Simulation summary

According to r²SCAN, Heusler Ru2TiGa in No. 225 has a volume per atom of 13.9 Å^3/atom.
At the r²SCAN level, YZn in No. 63 shows a Zn–Zn nearest-neighbor distance of 2.69 Å and a minimum Y–Zn interatomic distance of 3.04 Å.
According to r²SCAN, the Mössbauer signal from 119Sn nuclei in SnPO4 in No. 14 has a mean isomer shift δ with respect to CaSnO3 or SnO2 of 1.84 mm/s.
According to r²SCAN, Mg3PN in No. 127 has a 3p-projected electron count per P site in the occupied bands of 5.0, a centre of gravity of the occupied P 3p states with respect to the top of the valence band of -2.11 eV, a 2p-projected electron count per N site in the occupied bands of 5.1 and a centre of gravity of the occupied N 2p states with respect to the top of the valence band of -2.86 eV.
According to r²SCAN, Sc2Ni5B4 in No. 5 has a DOS at EF of 0.61 per eV per atom.
At the HSE06 level, Pb13O10Br6 in C2/c shows a calculated minimum direct band gap of 2.96 eV, a calculated fundamental gap including spin–orbit effects of 2.84 eV and a calculated direct band gap with SOC of 2.86 eV.
At the r2SCAN+U shifted to the HSE06 gap level, Mg2Nb2VO8 in C2/c shows a calculated onset energy in excess of the band gap Eg of 0.04 eV, a photon energy hν at the 10 per micron onset of direct absorption of 2.27 eV, a coefficient of direct absorption for 589 nm light of 3.1 per μm and a theoretical maximum power conversion efficiency of a 0.5 μm thick solar cell from direct absorption of 21.2 %.
At the r2SCAN+rVV10 level, RbNa2In3Br6 in No. 12 shows a conduction-band density-of-states effective mass of 1.1 m₀, a Nc at 300 K of 2.9e+19 cm^-3, a ΔE to next CB of 0.15 eV, a hole effective mass mp* of 3.1 m₀, a hole density-of-states effective mass of 4.1 m₀ and an effective density of states for holes at T = 300 K of 2.1e+20 cm^-3.